Calculated properties

When a neutral In-on-Ga antisite ($\mathrm{In_{Ga}}$) (site 2 of 3) in trigonal In$_{3}$Ga$_{3}$Se$_{5}$Te [P3m1] (48-atom supercell) is calculated with r2SCAN+D4, the calculated width of the largest electronic gap close to E$_{F}$ is 0.738 eV and the calculated occupied-unoccupied gap is 0.738 eV. We ran v2-sregTM on tetragonal Ti$_{5}$Se$_{4}$ [I4/m] and found that its density of electronic states g(E) within roughly 0.4 eV on either side of the Fermi level is 0.773 states/eV per atom. We ran HSE06 on N on the S site ($\mathrm{N_{S}}$) in rhombohedral Hf$_{2}$CS [R3m] (with 11.1% nitrogen) and found that its density of electronic states g(E) within roughly 0.4 eV on either side of the Fermi level is 0.118 states/eV per atom. When a neutral Ti vacancy in Ti2Mo2C3 [R-3m] (28-atom cell) is calculated with HSEsol, the density of electronic states g(E) within roughly 0.4 eV on either side of the Fermi level is 0.241 states/eV per atom. We ran LDA on a two-dimensional structure of tetragonal Hf$_{2}$NbTe$_{2}$ [I4/mmm] (2-layer stack) and found that its electron work function is 4.1 eV. We ran HSE06+D3(BJ) on Nb on the W site ($\mathrm{Nb_{W}}$) in hexagonal Ta$_{2}$WMoS$_{8}$ [P$\bar{6}$m2] (1 out of 4) and found that its density of electronic states g(E) within roughly 0.4 eV on either side of the Fermi level is 0.301 states/eV per atom. We ran r2SCAN on Ga on the Si site ($\mathrm{Ga_{Si}}$) (next to 3 Ge, 3 Mo, 2 Si and 2 Ta) in monoclinic TaMo$_{3}$Ge$_{4}$Si$_{4}$ [Pm] (1 out of 8) and found that its energy of substitution is 0.8 eV. We ran r2SCAN on a neutral Pd vacancy (4-fold site) in Pd5S2 [P-1] (28-atom cell) and found that its density of electronic states g(E) within roughly 0.4 eV on either side of the Fermi level is 0.567 states/eV per atom. We ran r2SCAN on the (11-20) surface of La2CuSi [R3m] (6.3 Å film) and found that its density of electronic states g(E) within roughly 0.2 eV on either side of the Fermi level is 0.835 states/eV per atom. We ran HSE06 on the neutral Mg vacancy ($\mathrm{V_{Mg}}$) (site 2 of 2) in monoclinic Mg$_{3}$GeSi$_{4}$N$_{8}$ [C2] (32-site supercell, all Δμ = 0 relative to the elemental phases) and found that its E$_{form}$ is 1.6 eV. When the (11$\bar{2}$0) surface plane of rhombohedral W$_{4}$Mo$_{3}$ [R3m] (slab thickness = 4.4 Å) is calculated with HSE06, the calculated band gap is 0.0 eV. We ran PBEsol on the (100) surface plane of tetragonal ScGeTe [P4/nmm] (slab thickness = 13.4 Å) and found that its calculated band gap is 0.0 eV. When Re on the Hf site ($\mathrm{Re_{Hf}}$) in hexagonal HfB$_{2}$ (1 out of 8) is calculated with r2SCAN, the density of electronic states g(E) within roughly 0.4 eV on either side of the Fermi level is 0.178 states/eV per atom. We ran PBEsol on the (100) surface of ScPtCu [I4mm] (8.4 Å film) and found that its density of electronic states g(E) within roughly 0.2 eV on either side of the Fermi level is 0.471 states/eV per atom. We ran HSE06 on K on the Cs site ($\mathrm{K_{Cs}}$) (next to 6 Br) in tetragonal Cs$_{5}$AgBr$_{4}$ [I4/mmm] (with 20% potassium) and found that its a-axis lattice constant is 5.183 angstrom, its unit cell dimension c is 36.50 angstrom, its average nearest-neighbor distance at the 6-coordinate dopant site is 3.575 angstrom and its change in cell volume per atom is -4.306 %. When Ta on the Sc site ($\mathrm{Ta_{Sc}}$) in orthorhombic ScTiNi [Pnma] (1 out of 8) is calculated with vdW-DF-cx, the density of electronic states g(E) within roughly 0.4 eV on either side of the Fermi level is 0.857 states/eV per atom. We ran r2SCAN on Cr substituting for Cu in L10 AuCu [P4/mmm] (1 in 16) and found that its energy of substitution is 0.2 eV. When a neutral Zr-on-Hf antisite ($\mathrm{Zr_{Hf}}$) (site 1 of 2) in rhombohedral Hf$_{4}$Zr$_{3}$C$_{7}$ [R$\bar{3}$m] (42-site supercell, all Δμ = 0 relative to the elemental phases) is calculated with MS-B86bl (remark: doubtful: it includes the strain energy of another functional's geometry), the E$_{form}$ is 0.1 eV. We ran HSE06 on LiMg2InSe4 [Ama2] and found that its E$_{onset}$ (α = 10 μm⁻¹) is 3.542 eV, its optical reflectance for 589 nm light is 16.16 %, its index of refraction n for 589 nm light is 2.344, its optical extinction coefficient at a wavelength of 589 nm is 0.001, its index of refraction n for 193 nm light is 2.661 and its optical extinction coefficient at a wavelength of 193 nm is 1.490. We ran r2SCAN on the (11$\bar{2}$0) surface plane of rhombohedral Pb$_{3}$CdTe$_{4}$ [R$\bar{3}$m] (slab thickness = 4.5 Å) and found that its ionization energy is 5.1 eV. We ran PBEsol on tetragonal Ti$_{3}$RhZn$_{2}$ [P4mm] and found that its density of electronic states g(E) within roughly 0.4 eV on either side of the Fermi level is 0.769 states/eV per atom. We ran N12 on a neutral Ge-on-Al antisite in CaPt2AlGe [P4/nmm] (30-atom cell) and found that its density of electronic states g(E) within roughly 0.4 eV on either side of the Fermi level is 0.524 states/eV per atom. When HfIrGa5 [P4/mmm] is calculated with PBEsol, the single-crystal elastic constant C33 is 203.3 GPa, the single-crystal elastic constant C44 is 50.90 GPa and the ν$_{H}$ is 0.330. When monoclinic VNi$_{5}$ [C2/m] is calculated with SevenNet-0 (machine-learned potential), the volume per atom is 11 A^3/atom. When the (110) surface plane of tetragonal VNiGa [I4mm] (slab thickness = 11.3 Å) is calculated with vdW-DF3-opt1 (remark: doubtful: it includes the strain energy of another functional's geometry), the surface formation energy is 2.1 J/m2. When P on the S site ($\mathrm{P_{S}}$) (site 6 of 7) in monoclinic GeSb$_{4}$S$_{7}$ [P2$_{1}$/m] (1 out of 28) is calculated with HSE06 (remark: doubtful: it includes the strain energy of another functional's geometry), the energy of substitution is 1.8 eV. When the (110) surface plane of orthorhombic Ag$_{4}$Cu [Pmmm] (slab thickness = 4.5 Å) is calculated with r2SCAN+SOC (remark: doubtful), the density of electronic states g(E) within roughly 0.2 eV on either side of the Fermi level is 0.352 states/eV per atom. We ran r2SCAN on the neutral Sb vacancy ($\mathrm{V_{Sb}}$) in hexagonal CoNi$_{2}$InSb [P$\bar{6}$m2] (30-atom supercell) (remark: doubtful: the cells may be in different spin or electronic states, so their differences needn't come from the stated change) and found that its density of electronic states g(E) within roughly 0.4 eV on either side of the Fermi level is 0.762 states/eV per atom. We ran PBEsol on the (100) surface of CoNi3 [Imm2] (7.3 Å film) and found that its ⟨d$_{NN}$⟩ is 2.358 angstrom, its z$_{max}$ − z$_{min}$ of the slab's atomic positions is 5.937 angstrom and its separation of the closest pair of atoms is 2.314 angstrom. We ran optB88-vdW on Ru on the Fe site ($\mathrm{Ru_{Fe}}$) (site 2 of 2) in 6H-BaFeO$_{3}$ [P6$_{3}$/mmc] (1 out of 6) and found that its density of electronic states g(E) within roughly 0.4 eV on either side of the Fermi level is 0.408 states/eV per atom, its spin polarisation of the electronic states near the Fermi level is -24.11 %, its net spin magnetisation per cell is 17.07 Bohr magnetons and its largest single-site spin moment (m$_{max}$) is 3.539 Bohr magnetons. We ran HSE06 on the (100) surface plane of orthorhombic Sc$_{2}$Co$_{2}$Zn [Immm] (slab thickness = 9.8 Å) and found that its calculated band gap is 0.0 eV. When Mg substituting for Ti (11-fold site) in Ti2Sn [P63/mmc] (1 in 24) is calculated with r2SCAN, the density of electronic states g(E) within roughly 0.4 eV on either side of the Fermi level is 0.834 states/eV per atom.